Within r²SCAN, the (01-11) surface of Pt2ZnAl2 (space group P-3m1) (ending in Al over Pt) is found to have a work function of 4.5 eV.

Within r²SCAN, the (101) surface of YbRh2Ge2 (space group No. 139) (top layer Yb, then Rh) is found to have a work function of 2.8 eV.

The (11-1) surface of CdSnSbP (space group No. 9) (top layer half a layer of Sb, then Cd) was studied in r2SCAN+rVV10, where its work function equals 4.6 eV.

The (10-11) surface of BiSb2Te4 (space group No. 166) (top layer Sb, then Te) was studied in r2SCAN+rVV10, where its work function equals 4.3 eV.

Within r2SCAN+rVV10, the (010) surface of La6As5Te (space group No. 12) (top layer 2 As, then 2 La) is found to have a work function of 3.2 eV.

The (0001) surface of La2Cu2GeSi (space group No. 187) (top layer half a layer of La, then CuGe) was studied in r²SCAN, where its work function equals 1.8 eV.

The (121) surface of ScAu4 (space group No. 87) (top layer ScAu4, then ScAu4) was studied in r²SCAN, where its work function equals 4.7 eV.

Within r²SCAN, the (101) surface of U4Al7Si5 (space group No. 139) (top layer Al2Si2, then 2 Al) is found to have a work function of 4.6 eV.